First-principles data

Compound & Space group & Case & Method & Remark & Result \\
\hline
Ge & Fd-3m & Frank partial of vacancy type, Burgers vector 1/3⟨111⟩, line along ⟨110⟩, fault plane (111), core structure: 5/7 ring, with every atom fourfold, dipole array with cores 17 Å apart & DFT (r2SCAN) & not checked against measurements; the cell has little or no gap, so it may not be converged & core energy for a core radius of one Burgers vector 0.674 eV/Å; E$_{core}$ + E$_{el}$ + E$_{SF}$ per unit length of dislocation 0.985 eV/Å \\
orthorhombic PbAu$_5$K$_3$ & Imma, #74 & crystal structure from r2SCAN, cell edges a, c, b in order of increasing length & hybrid DFT (HSE06) & - & specific Sharvin conductance, (001) plane 0.132 ×10¹⁵ S/m²; specific Sharvin conductance, (100) plane 0.233 ×10¹⁵ S/m²; specific Sharvin conductance, (010) plane 0.106 ×10¹⁵ S/m²; specific Sharvin conductance, (110) plane 0.229 ×10¹⁵ S/m²; specific Sharvin conductance, (101) plane 0.210 ×10¹⁵ S/m²; specific Sharvin conductance, (011) plane 0.128 ×10¹⁵ S/m² \\
cyclo[C(CH$_2$CH$_3$)(SiCl)CHCHCHCH](ad) → C2H5C5H4(ad) + SiCl(ad) on CoSi$_2$(111) (Si-terminated) & - & - & rev-vdW-DF2 & - & C-Si bond length in the transition state (breaking bond) 2.54 angstrom; rigid-slab imaginary frequency at the first-order saddle point, given as a positive number 189 cm^-1; net charge on the adsorbate at the saddle point (Bader partitioning) -0.28 e; E$_{ZPE}$(TS) − E$_{ZPE}$(IS) -0.03 eV \\
monoclinic Al$_7$InN$_8$ & Cm, #8 & Be atom occupying an In lattice site (Be$_{\mathrm{In}}$), ordered phase of the alloy & DD-RSH-CAM & a lower state may be missing; this method missed its lab check & E(3+/0) - E$_{VBM}$ 0.54 eV; E$_{CBM}$ - E(3+/0) 4.69 eV; E(0/-) - E$_{VBM}$ 1.72 eV; E$_{CBM}$ - E(0/-) 3.51 eV \\
reaction SiH2Cl2* → SiH2Cl* + Cl* on Si-terminated C54-TiSi2(111) precovered with 10.3 Cl per nm² & - & simulation cell of 1.36 nm² in the surface plane & rev-vdW-DF2 & this method missed its lab check on clean surfaces' barriers; the layer has a lower arrangement that the search missed; the surface itself rearranges; counts from the reactant's rearranged layer; may include a further rebuilding of the surface; only an estimate, as no saddle converged & TS energy vs. gas-phase reactant 2.74 eV \\
[Si(C$_3$H$_2$O$_4$)$_2$(OH)(H$_2$O)]⁻ dissolved in water & - & octahedral, singlet, ligand bound by 4 carboxyl O; ligand, in any protonation state: malonate & ωB97M-V/SMD//B3LYP-D4 with no outer waters & - & ε$_{HOMO}$ -10.237 eV; lowest unoccupied MO energy (orbital may be spatially diffuse) 0.779 eV; continuum solvation free energy ΔG$_{solv}$ -283.0 kJ mol⁻¹; dipole moment (origin at the center of mass) 6.69 D \\
alpha-alumina & - & migration of the Ca interstitial, path: the lowest for long-range travel, charge +2 & hybrid DFT (HSE06) & not checked against measurements & lowest principal value of the migration dipole tensor, P$_{saddle}$ − ⟨P$_{ground}$⟩ with the ground state averaged over its orientations (positive when it dilates the lattice) -11.4 eV; second-largest eigenvalue of the migration dipole tensor P$_{sad}$ − ⟨P$_{gs}$⟩, ground state averaged over its orientations, positive sign for dilation -1.4 eV; highest principal value of the activation elastic dipole tensor (saddle point minus orientation-averaged ground state, positive for expansion) 44.0 eV \\
amorphous multicomponent oxide with In, Ga and Zn cations in a mole ratio of 2:2:1 & - & O atom (bonded to 3 Ga; 2.56 Å from the defect) at interstitial H (charge -1; as H on metal; nearest metals Zn at 1.7 Å, Ga at 1.7 Å, Ga at 3.1 Å, Ga at 3.4 Å and Zn at 3.5 Å) & HSE06 on r2SCAN geometries & such values missed their lab check; a learned potential made the glass; usually not the lowest form at this charge & NQCC C_Q for ¹⁷O 6.73 MHz \\
the reaction cyclo[CH(SiCl3)CHCHCHCH]* → cyclo[CH(SiCl2)CHCHCHCH]* + Cl* on Sc/Si-terminated ScSi(010) (axes c < a < b) & - & - & harmonic transition-state theory on rev-vdW-DF2 & this method missed its lab check on barriers; the program warned about an electronic state & log₁₀(k_−1/s⁻¹), reverse step, per site with θ = 1 for each reacting adsorbate, T = 300 °C -10.7 \\
Nb-doped InGaZnO$_4$ (R3m, 25% of In sites substituted, 3.1×10²¹ cm⁻³) & - & crystal with Ga and Zn in separate layers, periodic array of neutral dopants, at the undoped r2SCAN lattice, site symmetry 3m, no spin-orbit coupling & TASK on r2SCAN geometries & not checked against measurements; another form is close in energy, and other methods may prefer it; dopant states pin the Fermi level, so the carrier count is an estimate & E$_F$ − E$_C$ 0.912 eV \\
one Tl interstitial in carbon-doped oxide (SiCOH) with one in four bridges being CH$_2$ & - & E$_F$ at midgap & DFT (r2SCAN) & not checked against measurements; the glass is a bond-switching model & minimum-energy charge state q 1 e \\
pair of neutral Rb and Rh atoms in vacuum & - & lowest-energy spin-unrestricted solution found & scalar-relativistic r2SCAN & spin-contaminated, so the true ground state's may differ & net unpaired electron count at an internuclear distance of 0.4 Å 0.00; net unpaired electron count at an internuclear distance of 0.6 Å 0.00; net unpaired electron count at an internuclear distance of 2.2 Å 0.00 \\
clean GaAs(110) & - & surface Ga atom (bonded to 3 As, and to O of the adsorbate; 0.4 Å below the adsorbate-free surface's top heavy atom) beside intact adsorbed acetylacetone (enol), surface concentration Γ = 0.74 nm⁻² & HSE06 ΔSCF on r2SCAN+rVV10 geometries & its lab check passed, but had no case like this; its calibration, in a metal, may not carry over & E$_B$(Ga 2p3/2) (adsorbate-free surface E$_{vac}$ = 0, calibrated to one experimental line) 1122.04 eV \\
w-Al$_{0.67}$Sc$_{0.33}$N:B with B at 8.33% of cation sites & - & (0001) film, in-plane biaxial strain -1%, a single quasi-random Al$_{28}$Sc$_{16}$B$_4$N$_{48}$ configuration & r2SCAN+rVV10 & - & Al effective coordination number 4.0; average bond distance of Al to its bonded neighbors 1.894 angstrom; Sc effective coordination number 4.0; average bond distance of Sc to its bonded neighbors 2.079 angstrom; B effective coordination number 2.9; average bond distance of B to its bonded neighbors 1.504 angstrom \\
silicon & - & vanadium interstitial, charge 0, spin 5/2, about Td symmetry, nucleus: Si with 4 Si at 2.35 to 2.40 Å and 1 V at 2.72 Å, 2.72 Å from the atom with the most spin, mean of 6 alike & r2SCAN on HSE06 geometries & the ground state is unsure; rough, as it's sensitive to the k-mesh; the isotropic part lacks core polarization & isotropic HFCC of ²⁹Si 5.07 MHz; anisotropic HF interaction constant b for ²⁹Si (defined by A∥ = a + 2b) -1.69 MHz \\
amorphous Si3N4 with 4.3 NH2 and 4.3 NH per nm² & - & reaction [C5H7O2]* + WF6 → F* + [C5H7O2]WF5 at a full inhibitor layer of acetylacetone (enol) (bound by Hacac + NH2* → C5H7O2* + NH3; 3.4 per nm²), 1.16 nm² cell & HSE06-D3(BJ)//r2SCAN+rVV10 & not checked against measurements; its edge-sharing tetrahedra may be unusually reactive; one patch of a glass that a learned potential made; the slab has a lower form & ΔE$_r$ for forming the adsorbed products from the non-interacting reactants -0.63 eV; energy of the separated products relative to the separated reactants -0.12 eV \\
orthorhombic disilicon dinitride oxide & Cmc2$_1$, #36 & vacancy-F pair (V$_{\mathrm{N}}$–F$_{\mathrm{O}}$), charge +1, spin 1/2, about C1 symmetry, nucleus: Si with 1 O at 1.61 Å and 2 N at 1.70 to 1.73 Å, with the most spin & hybrid DFT (HSE06) & this charge is never the stable one & atomic spin population (Voronoi partitioning) 0.247 electrons; s-orbital spin population in the atom's PAW sphere 0.039 electrons; p-projected spin magnetization within the atom's PAW sphere 0.082 electrons; d contribution to the site's PAW-sphere spin magnetisation 0.012 electrons \\
4H-silicon carbide & P6$_3$mc, #186 & Cl-B pair (Cl$_{\mathrm{C}}$–B$_{\mathrm{C}}$), 4H polytype, charge 0, C1 symmetry, local vibrational mode: the only one, mainly a stretch of Si-B & PBEsol at r2SCAN's lattice & may lie within the host's longitudinal optical band & harmonic frequency ω 961 cm^-1 \\
w-AlN:Sc with Sc at 16.7% of cation sites & - & (0001) film, in-plane biaxial strain 0%, a single quasi-random Al$_{40}$Sc$_8$N$_{48}$ configuration & r2SCAN+rVV10 & this method missed its lab check & thickness coupling coefficient kt² 12.5 % \\
pair of neutral Cu and Ir atoms in vacuum & - & CM-frame energies, classical scattering off the repulsive wall of the lowest electronic state found & scalar-relativistic LDA & not checked against measurements & σ$_{MT}$(E = 100 eV) 4.20 Å²; σ$_{MT}$(E = 300 eV) 2.77 Å²; σ$_{MT}$(E = 1000 eV) 1.61 Å²; σ$_{MT}$(E = 3000 eV) 0.913 Å² \\
silicon replacing hafnium paired with a vacancy of oxygen at the 180-degree domain wall on (010) in polar orthorhombic (Pca21) Hf$_{0.5}$Zr$_{0.5}$O$_2$ & - & X$_2$^- mode changes sign across the DW, polar layers unshifted (locally Pbca), [001] layered cation ordering, q = 0, pair at (0, 0, 0) and (0.25, -0.25, -0.25) in the nonpolar reference cell, O_3c site, 1 pair/53 Å² of DW, DW motion by O shifts across the cation plane & LDA on r2SCAN+rVV10 geometries & not checked against measurements & barrier to domain-wall motion in the defect-free reference, same wall area 0.766 eV \\
orthorhombic GaPd$_2$ & Pnma, #62 & relaxed using the r2SCAN functional, b the shortest axis and c the longest & r2SCAN with spin–orbit coupling + Boltzmann transport with a constant mean free path & the same calculation in r2SCAN missed its lab check & apparent carrier concentration from the magnitude of the mean Hall coefficient at 295 K 7.95 ×10²² cm⁻³; Hall mobility μ$_H$ at 295 K per nanometer of mean free path 0.599 cm²/(V s) \\
gaseous TiF3(NMe2)⁺ & - & doublet, cation of: (dimethylamido)trifluorotitanium & ωB97X-D3(BJ) & - & q$_{Hirshfeld}$(Ti) 0.89 e; charge on each fluorine atom by Hirshfeld partitioning -0.16 e; Hirshfeld charge on the NMe2 ligand 0.58 e; Hirshfeld spin on Ti 0.04; per-atom F Hirshfeld spin population 0.01; sum of Hirshfeld atomic spin populations over the dimethylamido ligand 0.94 \\
bond-breaking step Si$_2$H$_6$* → SiH$_3$SiH$_2$* + hydrogen adatom on molybdenum (110) with a preadsorbed (CH$_3$)$_3$CN density of 2.9 nm⁻² & - & simulation cell of 1.75 nm² in the surface plane & rev-vdW-DF2 & not checked against measurements; it may split as it lands; an adsorbed state may be short-lived & reaction energy for separately adsorbed reactants and products -2.71 eV \\